formula  theory  result
Co_Se in free-standing monolayer 2H-WSe2  r2SCAN+rVV10  most stable charge with Fermi level in mid gap 0.00 e
substitutional F on the S sublattice next to an adjacent V_S in the same S sublayer of unsupported monolayer 2H-MoS2  rev-vdW-DF2  most stable charge with Fermi level in mid gap 0.00 e
Se_N defect in a freestanding h-BN monolayer  r2SCAN+rVV10  most stable charge with Fermi level in mid gap 0.00 e
Se-substitutional Ti in freestanding ML 1T-PtSe2  r2SCAN+rVV10  most stable charge with Fermi level in mid gap 0.00 e
Hf-substitutional Ti in freestanding ML 1T-HfS2  HSE  most stable charge with Fermi level in mid gap 0.00 e; highest stable charge 0.00 e; lowest stable charge -1 e
V_W–V_S divacancy in free-standing monolayer 2H-WS2  r2SCAN+rVV10  most stable charge with Fermi level in mid gap 0.00 e
Sn on S's site in free-standing monolayer PdS2 (pentagonal)  r2SCAN+rVV10  most stable charge with Fermi level in mid gap 0.00 e
O2 on Te's site in free-standing monolayer 2H-MoTe2  rev-vdW-DF2  most stable charge with Fermi level in mid gap 0.00 e
CO on Se's site in free-standing monolayer 2H-MoSe2  HSE  most stable charge with Fermi level in mid gap 0.00 e; highest stable charge 0.00 e; lowest stable charge -1 e